First-principles data

When the band of the bend of OH bonded to Hf and Si (one mode per cell) at the reacting site after the step Hf-O-H* + TiCl4 → Hf-O-TiCl3* + HCl (earlier: HfCl4 binds at O-H and loses Cl as HCl, then H2O replaces the grafted group's Cl with OH, releasing HCl (three times)) on SiO2(101) (α-cristobalite, 4.9 single silanols/nm²) (1.6 nm² supercell) is calculated with r2SCAN+rVV10 (remark: such values missed their lab check in r2SCAN+rVV10; the product may have lower forms), the ω_harm is 1122 1/cm and the harmonic frequency with H replaced by D is 875 1/cm. When the band of the N-C stretch of CH2 bonded to C and N (mixed with the N-C stretch of CH3 bonded to N; 2 modes per cell) at the reacting site after the step N-H* + Hf(NEtMe)4 → N-Hf(NEtMe)3* + HNEtMe on AlN(10-10) surface with each top-layer Al capped by one NH2 and each top-layer N by one H (0.9 nm² supercell) is calculated with GGA-PBEsol (remark: the product may have lower forms), the harmonic vibrational frequency (intensity-weighted average) is 1146 1/cm. When a Si–F defect pair (Si_Hf–F_O) in ferroelectric orthorhombic HfO2 (charge +1, at a 3-fold site of O, C1 symmetry, local vibrational mode: the 3rd highest of 3, mostly of atoms other than the defect's Si and F) is calculated with r²SCAN (remark: its lab check passed, but had no case like this), the harmonic vibrational wavenumber is 849 1/cm and the harmonic vibrational frequency with silicon-30 substituted for the defect's silicon-28 atom is 849 1/cm. We ran GGA-PBEsol on the band of the C-H stretch of CH2 bonded to two Mo and N (the lower in wavenumber of 2 such; one mode per cell) at the reacting site after the step NMe2* → MeN=CH2* + H* (earlier: NMe2 is adsorbed alone) on clean Mo(110) (1.1 nm² supercell) (remark: such values missed their lab check in r2SCAN+rVV10; the product may have lower forms) and found that its ω_harm is 2238 1/cm. We ran r²SCAN on a Si–Mn defect pair (Si_Ga–Mn_Ga) in GaN (charge 0, Cs symmetry, local vibrational mode: the 8th highest of 8, in a phonon gap) (remark: its lab check passed, but had no case like this) and found that its harmonic vibrational wavenumber is 386 1/cm and its harmonic vibrational frequency with silicon-30 substituted for the defect's silicon-28 atom is 381 1/cm. We ran rev-vdW-DF2 on the band of the Al-O stretch of OH bonded to two Al (mixed with the symmetric Mo-F stretch of F bonded to Mo; 3 modes per cell) at the reacting site after the step O-H* + MoF6 → O-MoF5* + HF on hydroxylated α-Al2O3(0001), with 15.3 bridging OH per nm² (1.4 nm² cell) (remark: such values missed their lab check in r2SCAN+rVV10; the product may have lower forms; less sure, as it couples to atoms that were held) and found that its harmonic vibrational frequency (intensity-weighted average) is 680 1/cm. When the band of the umbrella of SiH3 bonded to Si (one mode per cell) at the reacting site after the step Si2H6(g) → Si2H5* + H* (at two bonded surface atoms (bare Si and bare Ge)) on Si(110) slab with H atoms on the remaining surface sites (1.3 nm² supercell) is calculated with rev-vdW-DF2 (remark: the product may have lower forms), the ω_harm is 837 1/cm. When a gain peak (mostly the rock of CH3 bonded to C) in the infrared difference spectrum (after less before, reacting groups only, field normal to the surface, 20 cm-1 line width) of the step Hf(NEtMe)4 → Hf(NEtMe)3* + NEtMe* on clean (0001) surface of the β polymorph of Si3N4 (1.5 nm² supercell) is calculated with r2SCAN+rVV10 (remark: such values missed their lab check in r2SCAN+rVV10; the product may have lower forms), the ω_harm is 1219 1/cm. We ran PBEsol at r2SCAN's lattice on a Si–Be defect pair (Si_In–Be_In) in InP (charge 0, Cs symmetry, local vibrational mode: the 2nd highest of 12 found about its light atoms) (remark: further local modes may be missing; the cell may be too small) and found that its ω_harm (64-site cell, 1 k-point) is 452 1/cm. We ran HSE06 at r2SCAN's lattice on Mg on Si's site next to interstitial O in 4H-SiC [P63mc] (4H polytype, charge -1, Cs symmetry, local vibrational mode: the 2nd highest of 2, mostly of atoms other than the defect's O) and found that its harmonic vibrational wavenumber is 1017 1/cm. We ran PBEsol at r2SCAN's lattice on Si on Ge's site next to Y on Ge's site in α-quartz GeO2 [P3121] (charge -1, C1 symmetry, local vibrational mode: the highest of 7, mainly a stretch of O-Si) (remark: its lab check passed, but had no case like this; the structure may be metastable in r2SCAN) and found that its harmonic vibrational wavenumber is 1030 1/cm. When the band of the scissor of CH2 bonded to C and three Ru (one mode per cell) at the reacting site before the step ZnEt* → Zn* + Et* (earlier: ZnEt2 dissociates at its bond to Et) on clean Ru(0001) (1.0 nm² supercell) is calculated with GGA-PBEsol (remark: such values missed their lab check in r2SCAN+rVV10), the ω_harm is 1063 1/cm.